Calculated properties

ordered Rb0.5K0.5LiSe [P4mm], (110) biaxial strain, ε = +1.5% by GGA-PBEsol -> lowest zone-center optical phonon frequency (negative if imaginary) 73.31 cm⁻¹, mean clamped-ion dielectric constant 4.151, n∞ (orientational average) 2.037